Relaxed structures from a DFT study of interstitial C at the Si core of the Frank partial of vacancy type in SiC (P63mc)

They can include metastable forms and reference structures, such as a clean host or a free molecule. Learned potentials proposed many of the starting structures, and made any amorphous part.

The defect in the perfect supercell (C385Si384, charge +1, net moment 1 μB), relaxed in r2SCAN:
769
Lattice="15.992 -20.1532 0 15.992 20.1532 0 0 0 12.3107" pbc="T T T"
C 17.815 -15.691 0.021
Si 15.991 -15.134 0.023
C 10.656 -13.222 0
C 15.991 -13.24 0.005
C 21.326 -13.225 0.007
Si 14.213 -12.59 0.003
Si 19.553 -12.586 0.008
C 8.882 -10.699 -0.001
C 14.216 -10.699 0.002
C 19.548 -10.696 0.005
Si 10.657 -10.072 0
Si 15.992 -10.072 0.003
Si 21.326 -10.074 0.004
C 10.661 -8.186 0
C 15.992 -8.187 0.003
C 21.323 -8.187 0.002
Si 7.109 -7.56 0
Si 12.438 -7.555 0.001
Si 17.769 -7.555 0.002
Si 23.1 -7.557 0
C 7.111 -5.665 0.001
C 12.439 -5.662 0.001
C 17.769 -5.662 0.001
Si 5.336 -5.046 -0.001
Si 10.663 -5.039 0.001
Si 15.992 -5.038 0.001
Si 21.322 -5.039 -0.001
C 5.336 -3.155 0
C 10.664 -3.151 0.002
C 15.992 -3.15 0.001
Si 8.889 -2.521 0.002
Si 14.216 -2.519 0.001
Si 19.544 -2.519 -0.001
C 3.563 -0.633 -0.001
C 8.889 -0.625 0.004
C 14.216 -0.625 0.002
C 19.544 -0.625 -0.001
Si 5.345 -0.004 0.004
Si 10.666 -0.001 0.003
Si 15.992 -0.001 0.001
C 5.349 1.888 0.014
C 10.667 1.887 0.004
C 15.992 1.887 0.001
Si 7.127 2.52 0.007
Si 12.443 2.518 0.002
Si 17.768 2.518 -0.001
C 7.116 4.414 0.007
C 12.441 4.413 0.002
C 17.768 4.412 -0.001
C 28.424 4.427 0.006
Si 5.344 5.042 0.011
Si 10.666 5.037 0.004
Si 15.992 5.036 0
C 10.663 6.925 0.003
C 15.992 6.924 0
Si 8.888 7.558 0.005
Si 14.216 7.555 0.001
Si 19.544 7.555 -0.001
C 14.215 9.449 -0.001
C 8.885 9.451 0.003
Si 10.662 10.073 0.001
Si 21.322 10.073 -0.001
C 21.324 11.961 0
Si 18.022 -17.547 0.105
C 16.266 -17.881 0.449
C 13.311 -13.195 1.543
Si 11.536 -12.577 1.54
Si 16.883 -12.589 1.546
C 11.544 -10.69 1.54
C 16.881 -10.698 1.542
C 22.212 -10.699 1.543
Si 7.994 -10.076 1.539
Si 13.324 -10.071 1.541
Si 18.659 -10.072 1.544
C 7.997 -8.188 1.539
C 13.327 -8.186 1.54
C 18.658 -8.186 1.542
C 23.988 -8.189 1.539
Si 9.773 -7.556 1.54
Si 15.104 -7.554 1.541
Si 20.435 -7.556 1.54
Si 25.765 -7.56 1.537
C 9.775 -5.662 1.54
C 15.104 -5.662 1.54
C 20.434 -5.662 1.538
C 25.764 -5.664 1.535
Si 7.999 -5.04 1.54
Si 13.328 -5.038 1.54
Si 18.657 -5.038 1.539
Si 23.987 -5.04 1.536
C 2.671 -3.156 1.536
C 7.999 -3.151 1.541
C 13.328 -3.15 1.54
C 18.657 -3.15 1.538
C 23.987 -3.151 1.535
C 29.314 -3.166 1.536
Si 6.225 -2.523 1.541
Si 11.552 -2.519 1.541
Si 16.88 -2.519 1.539
Si 22.209 -2.52 1.536
Si 27.539 -2.521 1.531
C 0.89 -0.617 1.501
C 6.225 -0.626 1.544
C 11.552 -0.625 1.542
C 16.88 -0.625 1.539
C 22.209 -0.625 1.536
C 27.549 -0.618 1.527
Si 2.69 -0.006 1.538
Si 8.005 -0.001 1.544
Si 13.329 -0.001 1.541
Si 18.655 -0.001 1.538
Si 23.983 -0.001 1.534
Si 29.328 -0.001 1.527
C 8.007 1.888 1.548
C 13.329 1.887 1.541
C 18.655 1.887 1.538
C 23.982 1.888 1.534
C 29.341 1.907 1.521
Si 9.784 2.519 1.544
Si 15.105 2.518 1.539
Si 20.43 2.519 1.536
Si 25.753 2.522 1.532
C 9.779 4.413 1.543
C 15.104 4.412 1.539
C 20.432 4.413 1.537
C 25.759 4.416 1.537
Si 8.005 5.039 1.547
Si 13.329 5.036 1.54
Si 18.655 5.036 1.538
Si 23.98 5.04 1.536
C 7.999 6.927 1.544
C 13.327 6.925 1.54
C 18.656 6.925 1.538
C 23.985 6.928 1.538
Si 6.224 7.561 1.547
Si 11.552 7.556 1.541
Si 16.88 7.555 1.538
Si 22.207 7.557 1.538
C 16.881 9.449 1.537
C 11.55 9.45 1.54
C 22.21 9.451 1.538
Si 7.998 10.076 1.542
Si 13.327 10.072 1.538
Si 18.657 10.072 1.538
C 13.326 11.961 1.536
C 18.658 11.961 1.537
Si 15.104 12.588 1.535
Si 20.436 12.591 1.538
C 15.104 14.485 1.533
C 20.437 14.487 1.538
Si 13.323 15.098 1.536
Si 18.661 15.104 1.536
Si 16.89 17.615 1.534
C 15.067 -15.632 1.604
Si 13.29 -15.064 1.555
Si 18.686 -15.083 1.573
C 18.666 -13.209 1.554
C 2.774 1.884 1.621
Si 4.522 2.523 1.587
C 4.463 4.418 1.558
Si 15.041 -17.467 1.741
Si 15.987 -20.148 3.056
C 16.004 -18.251 3.129
Si 17.797 -17.619 3.115
C 17.77 -15.724 3.091
Si 15.998 -15.064 3.122
C 10.656 -13.221 3.078
C 15.998 -13.195 3.097
C 21.328 -13.222 3.088
Si 14.211 -12.578 3.085
Si 19.554 -12.582 3.093
C 8.882 -10.699 3.078
C 14.214 -10.691 3.082
C 19.548 -10.693 3.086
Si 10.658 -10.071 3.08
Si 15.993 -10.071 3.083
Si 21.326 -10.073 3.083
C 10.661 -8.185 3.08
C 15.993 -8.185 3.08
C 21.324 -8.186 3.08
Si 7.108 -7.559 3.078
Si 12.438 -7.555 3.08
Si 17.77 -7.554 3.08
Si 23.1 -7.557 3.078
C 7.109 -5.664 3.078
C 12.439 -5.662 3.079
C 17.769 -5.661 3.078
C 23.099 -5.662 3.075
Si 5.334 -5.043 3.078
Si 10.663 -5.038 3.079
Si 15.992 -5.037 3.079
Si 21.322 -5.038 3.076
Si 26.652 -5.042 3.072
C 5.335 -3.153 3.079
C 10.664 -3.15 3.08
C 15.992 -3.15 3.078
C 21.322 -3.15 3.075
C 26.653 -3.149 3.07
Si 3.561 -2.525 3.079
Si 8.889 -2.52 3.08
Si 14.216 -2.519 3.079
Si 19.544 -2.519 3.077
Si 24.874 -2.52 3.072
C 3.56 -0.629 3.081
C 8.889 -0.625 3.083
C 14.216 -0.625 3.079
C 19.544 -0.625 3.076
C 24.876 -0.624 3.071
C 30.21 -0.622 3.062
Si 5.345 -0.004 3.087
Si 10.667 -0.001 3.082
Si 15.992 -0.001 3.078
Si 21.319 -0.001 3.074
Si 26.651 -0.001 3.068
C 5.374 1.885 3.115
C 10.667 1.887 3.084
C 15.992 1.887 3.078
C 21.318 1.888 3.074
C 26.649 1.889 3.067
Si 7.139 2.52 3.098
Si 12.444 2.518 3.081
Si 17.767 2.518 3.076
Si 23.092 2.52 3.072
Si 28.413 2.529 3.074
C 7.12 4.415 3.089
C 12.441 4.413 3.08
C 17.768 4.413 3.076
C 23.095 4.414 3.075
C 28.418 4.423 3.083
Si 5.348 5.046 3.095
Si 10.667 5.037 3.082
Si 15.992 5.036 3.078
Si 21.318 5.037 3.075
Si 26.639 5.045 3.079
C 10.663 6.926 3.081
C 15.992 6.924 3.077
C 21.32 6.926 3.076
Si 8.888 7.558 3.083
Si 14.216 7.555 3.078
Si 19.544 7.556 3.077
Si 24.87 7.561 3.078
C 14.215 9.45 3.077
C 8.885 9.452 3.081
C 19.546 9.45 3.076
Si 10.662 10.074 3.079
Si 15.992 10.071 3.076
Si 21.322 10.074 3.077
C 10.661 11.962 3.076
C 15.993 11.961 3.074
C 21.323 11.963 3.077
Si 12.437 12.589 3.076
Si 17.77 12.59 3.075
C 12.436 14.484 3.074
C 17.77 14.487 3.074
Si 15.993 15.106 3.071
C 15.993 17.001 3.066
Si 14.215 17.628 3.067
C 15.102 -15.729 4.637
Si 13.319 -15.105 4.623
Si 18.666 -15.107 4.635
C 13.325 -13.22 4.62
C 18.661 -13.22 4.629
Si 11.545 -12.589 4.617
Si 16.888 -12.576 4.633
C 11.549 -10.697 4.617
C 16.884 -10.689 4.625
C 22.213 -10.699 4.622
Si 7.994 -10.076 4.617
Si 13.325 -10.07 4.62
Si 18.661 -10.068 4.624
C 7.996 -8.188 4.617
C 13.327 -8.185 4.619
C 18.659 -8.184 4.62
C 23.988 -8.188 4.617
Si 9.773 -7.556 4.618
Si 15.104 -7.554 4.62
Si 20.436 -7.554 4.618
Si 25.765 -7.559 4.614
C 9.774 -5.662 4.618
C 15.104 -5.662 4.618
C 20.434 -5.662 4.616
C 25.764 -5.663 4.611
Si 7.999 -5.04 4.618
Si 13.328 -5.038 4.618
Si 18.657 -5.038 4.617
Si 23.986 -5.04 4.613
C 2.667 -3.153 4.614
C 8 -3.152 4.619
C 13.328 -3.15 4.618
C 18.657 -3.15 4.616
C 23.987 -3.151 4.611
C 29.318 -3.151 4.605
Si 6.225 -2.523 4.619
Si 11.553 -2.519 4.619
Si 16.88 -2.519 4.617
Si 22.208 -2.52 4.613
Si 27.54 -2.521 4.608
C 0.891 -0.622 4.591
C 6.226 -0.628 4.624
C 11.553 -0.625 4.62
C 16.88 -0.625 4.617
C 22.209 -0.625 4.612
C 27.541 -0.623 4.606
Si 2.672 -0.002 4.618
Si 8.005 -0.003 4.624
Si 13.329 -0.001 4.619
Si 18.655 -0.001 4.615
Si 23.983 -0.001 4.61
Si 29.315 0 4.605
C 2.679 1.89 4.643
C 8.013 1.886 4.633
C 13.329 1.887 4.619
C 18.654 1.887 4.614
C 23.982 1.888 4.609
C 29.317 1.894 4.606
Si 4.461 2.521 4.637
Si 9.786 2.519 4.626
Si 15.105 2.518 4.617
Si 20.428 2.519 4.612
Si 25.754 2.521 4.608
C 4.448 4.416 4.628
C 9.779 4.413 4.623
C 15.105 4.413 4.617
C 20.431 4.413 4.614
C 25.757 4.416 4.614
Si 8.006 5.04 4.627
Si 13.329 5.036 4.618
Si 18.655 5.036 4.615
Si 23.979 5.039 4.614
C 8 6.927 4.623
C 13.328 6.925 4.617
C 18.656 6.925 4.615
C 23.984 6.927 4.616
Si 6.225 7.562 4.626
Si 11.552 7.556 4.619
Si 16.88 7.555 4.616
Si 22.207 7.557 4.615
C 16.881 9.449 4.614
C 11.55 9.45 4.617
C 22.21 9.452 4.616
Si 7.998 10.077 4.62
Si 13.327 10.072 4.616
Si 18.657 10.072 4.615
C 13.327 11.961 4.614
C 18.658 11.962 4.614
Si 15.103 12.59 4.612
Si 20.435 12.593 4.615
C 15.103 14.487 4.608
C 20.435 14.489 4.616
Si 13.325 15.109 4.609
Si 18.659 15.109 4.614
Si 16.884 17.631 4.605
Si 15.101 -17.623 4.652
Si 26.651 -5.042 6.149
C 26.651 -3.152 6.146
Si 24.873 -2.521 6.149
C 24.872 -0.625 6.148
C 30.207 -0.625 6.141
Si 26.646 -0.002 6.144
C 21.315 1.887 6.149
C 26.642 1.889 6.144
Si 23.086 2.519 6.146
Si 28.414 2.522 6.141
C 12.437 14.487 6.147
Si 15.992 15.106 6.146
C 15.991 16.998 6.14
Si 14.214 17.629 6.144
Si 15.993 20.145 6.135
C 15.997 -18.27 6.156
Si 17.776 -17.632 6.176
C 17.769 -15.737 6.17
Si 15.994 -15.104 6.171
C 10.658 -13.225 6.155
C 15.993 -13.22 6.165
C 21.326 -13.225 6.165
Si 14.214 -12.589 6.16
Si 19.551 -12.591 6.166
C 8.883 -10.7 6.155
C 14.215 -10.697 6.158
C 19.548 -10.698 6.162
Si 10.659 -10.075 6.156
Si 15.992 -10.07 6.162
Si 21.325 -10.074 6.16
C 10.662 -8.187 6.157
C 15.992 -8.185 6.16
C 21.323 -8.187 6.157
Si 7.108 -7.559 6.155
Si 12.438 -7.555 6.158
Si 17.769 -7.553 6.158
Si 23.1 -7.557 6.155
C 7.109 -5.664 6.156
C 12.439 -5.662 6.157
C 17.769 -5.661 6.156
C 23.099 -5.663 6.152
Si 5.333 -5.043 6.155
Si 10.663 -5.039 6.157
Si 15.992 -5.037 6.157
Si 21.322 -5.039 6.154
C 5.333 -3.153 6.156
C 10.664 -3.151 6.157
C 15.992 -3.15 6.156
C 21.321 -3.151 6.152
Si 3.558 -2.524 6.153
Si 8.889 -2.521 6.158
Si 14.216 -2.519 6.157
Si 19.544 -2.519 6.154
C 3.557 -0.626 6.156
C 8.89 -0.627 6.161
C 14.216 -0.625 6.157
C 19.543 -0.625 6.153
Si 5.338 -0.003 6.161
Si 10.668 -0.002 6.16
Si 15.992 -0.001 6.156
Si 21.317 -0.001 6.151
C 5.338 1.886 6.173
C 10.669 1.887 6.163
C 15.992 1.887 6.156
Si 7.118 2.519 6.167
Si 12.445 2.518 6.16
Si 17.767 2.518 6.154
C 7.112 4.414 6.164
C 12.442 4.413 6.158
C 17.768 4.412 6.154
C 23.093 4.414 6.151
C 28.423 4.416 6.155
Si 5.338 5.04 6.167
Si 10.667 5.037 6.16
Si 15.992 5.036 6.155
Si 21.317 5.037 6.153
Si 26.643 5.042 6.153
C 10.664 6.926 6.159
C 15.992 6.924 6.155
C 21.32 6.926 6.154
Si 8.889 7.558 6.161
Si 14.216 7.554 6.156
Si 19.543 7.555 6.154
Si 24.872 7.56 6.154
C 14.216 9.449 6.154
C 19.545 9.45 6.153
C 8.886 9.452 6.158
Si 10.663 10.074 6.156
Si 15.992 10.071 6.153
Si 21.322 10.074 6.154
C 10.661 11.963 6.153
C 15.993 11.96 6.15
C 21.323 11.963 6.154
Si 12.438 12.591 6.151
Si 17.769 12.59 6.152
C 17.769 14.486 6.151
Si 15.09 -17.633 7.659
C 15.098 -15.741 7.703
Si 13.317 -15.11 7.693
Si 18.661 -15.112 7.707
C 13.324 -13.225 7.696
C 18.659 -13.226 7.705
Si 11.545 -12.592 7.694
Si 16.882 -12.592 7.705
C 11.549 -10.7 7.695
C 16.881 -10.7 7.701
C 22.213 -10.7 7.699
Si 7.994 -10.077 7.693
Si 13.325 -10.074 7.697
Si 18.659 -10.073 7.7
C 7.997 -8.189 7.694
C 13.327 -8.187 7.697
C 18.657 -8.187 7.697
C 23.988 -8.189 7.694
Si 9.773 -7.557 7.695
Si 15.103 -7.555 7.698
Si 20.435 -7.556 7.696
Si 25.764 -7.56 7.691
C 9.775 -5.663 7.695
C 15.104 -5.662 7.696
C 20.434 -5.662 7.693
C 25.763 -5.665 7.688
Si 7.999 -5.041 7.695
Si 13.328 -5.038 7.696
Si 18.657 -5.038 7.695
Si 23.986 -5.041 7.69
C 2.669 -3.157 7.69
C 8 -3.152 7.695
C 13.328 -3.15 7.696
C 18.657 -3.15 7.694
C 23.985 -3.152 7.688
C 29.316 -3.156 7.681
Si 6.226 -2.523 7.694
Si 11.553 -2.52 7.696
Si 16.88 -2.519 7.695
Si 22.207 -2.521 7.69
Si 27.537 -2.524 7.684
C 0.892 -0.638 7.666
C 6.225 -0.628 7.698
C 11.553 -0.626 7.698
C 16.88 -0.625 7.695
C 22.205 -0.626 7.689
C 27.536 -0.627 7.683
Si 2.67 -0.007 7.695
Si 8.004 -0.003 7.699
Si 13.33 -0.001 7.697
Si 18.655 -0.001 7.693
Si 23.977 -0.002 7.685
Si 29.309 -0.005 7.677
C 2.664 1.886 7.72
C 8.002 1.886 7.703
C 13.331 1.887 7.697
C 18.655 1.887 7.693
C 23.969 1.886 7.682
C 29.303 1.888 7.676
Si 4.447 2.518 7.708
Si 9.781 2.518 7.7
Si 15.106 2.518 7.695
Si 20.429 2.518 7.691
Si 25.734 2.52 7.674
C 4.444 4.413 7.706
C 9.777 4.413 7.699
C 15.105 4.412 7.695
C 20.432 4.413 7.692
C 25.755 4.415 7.688
Si 8.003 5.038 7.701
Si 13.329 5.036 7.696
Si 18.655 5.036 7.693
Si 23.978 5.04 7.69
C 7.999 6.926 7.7
C 13.328 6.925 7.695
C 18.656 6.924 7.693
C 23.984 6.927 7.692
Si 6.224 7.56 7.701
Si 11.552 7.556 7.697
Si 16.88 7.554 7.693
Si 22.207 7.557 7.692
C 11.55 9.45 7.695
C 16.88 9.449 7.692
C 22.21 9.451 7.692
Si 7.998 10.076 7.697
Si 13.327 10.071 7.693
Si 18.657 10.071 7.692
C 13.326 11.959 7.69
C 18.658 11.96 7.691
Si 15.102 12.585 7.687
Si 20.435 12.591 7.693
C 15.1 14.479 7.681
C 20.436 14.486 7.693
Si 13.324 15.105 7.685
Si 18.66 15.105 7.691
Si 16.884 17.618 7.676
C 15.985 -18.284 9.179
Si 15.99 -15.115 9.242
C 10.656 -13.224 9.232
C 15.989 -13.231 9.243
C 21.326 -13.226 9.24
Si 14.212 -12.592 9.235
Si 19.552 -12.587 9.238
C 8.883 -10.7 9.232
C 14.215 -10.701 9.236
C 19.548 -10.697 9.237
Si 10.659 -10.075 9.233
Si 15.992 -10.074 9.238
Si 21.326 -10.074 9.237
C 10.661 -8.188 9.234
C 15.992 -8.188 9.236
C 21.323 -8.187 9.235
Si 7.109 -7.56 9.232
Si 12.438 -7.556 9.235
Si 17.769 -7.555 9.236
Si 23.1 -7.557 9.233
C 7.111 -5.665 9.233
C 12.439 -5.663 9.235
C 17.769 -5.662 9.234
C 23.099 -5.663 9.23
Si 5.335 -5.046 9.232
Si 10.663 -5.039 9.234
Si 15.992 -5.038 9.235
Si 21.322 -5.039 9.232
Si 26.65 -5.046 9.226
C 5.337 -3.155 9.232
C 10.664 -3.151 9.235
C 15.993 -3.15 9.234
C 21.322 -3.151 9.231
C 26.647 -3.156 9.222
Si 3.563 -2.531 9.228
Si 8.889 -2.521 9.235
Si 14.216 -2.519 9.235
Si 19.544 -2.519 9.232
Si 24.869 -2.524 9.226
C 3.563 -0.629 9.232
C 8.889 -0.626 9.237
C 14.217 -0.625 9.235
C 19.544 -0.625 9.232
C 24.864 -0.629 9.224
C 30.203 -0.634 9.218
Si 5.342 -0.006 9.235
Si 10.667 -0.002 9.236
Si 15.993 -0.001 9.234
Si 21.318 -0.002 9.23
Si 26.632 -0.006 9.216
C 5.337 1.884 9.243
C 10.667 1.887 9.238
C 15.993 1.887 9.234
C 21.317 1.887 9.23
C 26.606 1.884 9.206
Si 7.118 2.519 9.241
Si 12.443 2.518 9.236
Si 17.768 2.518 9.232
Si 23.09 2.519 9.227
Si 28.355 2.523 9.185
C 7.113 4.413 9.24
C 12.441 4.413 9.235
C 17.768 4.412 9.232
C 23.095 4.413 9.23
C 28.415 4.415 9.228
Si 5.34 5.04 9.24
Si 10.666 5.037 9.237
Si 15.992 5.036 9.233
Si 21.318 5.037 9.231
Si 26.638 5.044 9.228
C 10.663 6.925 9.236
C 15.992 6.924 9.233
C 21.321 6.925 9.231
Si 8.888 7.557 9.238
Si 14.216 7.554 9.233
Si 19.544 7.555 9.232
Si 24.87 7.56 9.232
C 14.215 9.449 9.232
C 19.545 9.449 9.231
C 8.885 9.451 9.236
Si 10.662 10.073 9.234
Si 15.992 10.07 9.231
Si 21.322 10.072 9.231
C 10.66 11.962 9.231
C 15.992 11.959 9.228
C 21.324 11.96 9.231
Si 12.437 12.588 9.228
Si 17.77 12.585 9.229
C 12.435 14.482 9.223
C 17.77 14.48 9.228
Si 15.989 15.089 9.218
C 15.986 16.973 9.206
Si 14.212 17.615 9.219
Si 15.992 20.12 9.193
Si 17.763 -17.627 9.256
C 17.767 -15.737 9.252
Si 14.92 -17.638 10.564
C 0.931 -0.724 10.685
Si 29.281 -0.023 10.741
C 29.198 1.875 10.712
Si 16.905 17.559 10.726
C 15.086 -15.775 10.782
Si 13.307 -15.108 10.773
Si 18.677 -15.09 10.772
C 13.324 -13.226 10.773
C 18.663 -13.214 10.777
Si 11.543 -12.591 10.772
Si 16.881 -12.594 10.78
C 11.549 -10.699 10.773
C 16.881 -10.701 10.777
C 22.212 -10.7 10.776
Si 7.994 -10.077 10.771
Si 13.326 -10.074 10.774
Si 18.659 -10.074 10.776
C 7.996 -8.189 10.772
C 13.327 -8.188 10.774
C 18.657 -8.188 10.774
C 23.988 -8.189 10.772
Si 9.773 -7.556 10.772
Si 15.103 -7.555 10.774
Si 20.435 -7.556 10.773
Si 25.765 -7.56 10.77
C 9.774 -5.663 10.773
C 15.104 -5.662 10.773
C 20.434 -5.663 10.771
C 25.764 -5.665 10.767
Si 7.999 -5.041 10.772
Si 13.328 -5.038 10.773
Si 18.657 -5.038 10.772
Si 23.986 -5.041 10.769
C 2.686 -3.181 10.766
C 8 -3.152 10.774
C 13.328 -3.15 10.773
C 18.657 -3.15 10.771
C 23.986 -3.152 10.768
C 29.308 -3.169 10.753
Si 6.226 -2.523 10.772
Si 11.553 -2.52 10.774
Si 16.88 -2.519 10.772
Si 22.208 -2.52 10.769
Si 27.528 -2.532 10.76
C 6.225 -0.627 10.775
C 11.552 -0.625 10.775
C 16.88 -0.625 10.773
C 22.207 -0.626 10.769
C 27.519 -0.637 10.755
Si 2.68 -0.023 10.772
Si 8.004 -0.003 10.776
Si 13.329 -0.001 10.774
Si 18.656 -0.001 10.771
Si 23.98 -0.003 10.766
C 2.661 1.881 10.808
C 8.005 1.887 10.778
C 13.329 1.887 10.774
C 18.655 1.887 10.771
C 23.979 1.887 10.767
Si 4.465 2.517 10.78
Si 9.782 2.519 10.776
Si 15.105 2.518 10.773
Si 20.43 2.518 10.769
Si 25.748 2.521 10.763
C 4.45 4.413 10.782
C 9.777 4.413 10.776
C 15.105 4.412 10.772
C 20.432 4.413 10.77
C 25.759 4.415 10.769
Si 8.003 5.039 10.778
Si 13.329 5.036 10.773
Si 18.655 5.036 10.771
Si 23.98 5.039 10.769
C 7.999 6.926 10.777
C 13.328 6.925 10.773
C 18.656 6.925 10.771
C 23.984 6.927 10.77
Si 6.224 7.56 10.778
Si 11.552 7.555 10.774
Si 16.88 7.554 10.771
Si 22.207 7.557 10.77
C 11.55 9.45 10.773
C 16.88 9.449 10.77
C 22.21 9.451 10.771
Si 7.998 10.076 10.774
Si 13.327 10.071 10.771
Si 18.657 10.071 10.77
C 13.326 11.96 10.768
C 18.659 11.96 10.769
Si 15.103 12.585 10.768
Si 20.439 12.586 10.77
C 15.102 14.481 10.764
C 20.443 14.479 10.771
Si 13.322 15.095 10.761
Si 18.669 15.089 10.767
C 15.722 -18.659 11.852
Si 15.989 19.871 12.2
C 23.099 -5.663 12.308
Si 26.651 -5.044 12.307
C 21.322 -3.151 12.309
C 26.651 -3.153 12.305
Si 3.562 -2.534 12.308
Si 24.872 -2.521 12.306
C 30.165 -0.679 12.284
C 24.873 -0.625 12.306
Si 21.319 -0.001 12.308
Si 26.646 -0.002 12.302
C 21.318 1.887 12.308
C 26.645 1.889 12.305
Si 23.091 2.519 12.307
Si 28.41 2.536 12.298
C 23.096 4.414 12.308
Si 21.318 5.037 12.309
Si 26.64 5.045 12.309
C 21.321 6.925 12.309
Si 24.869 7.561 12.309
C 19.546 9.45 12.309
Si 15.992 10.07 12.309
C 10.661 11.962 12.309
C 15.992 11.96 12.307
Si 12.437 12.588 12.307
Si 17.77 12.586 12.308
C 12.437 14.484 12.305
C 17.771 14.483 12.307
Si 15.993 15.097 12.303
C 15.993 16.997 12.293
Si 14.189 17.581 12.297
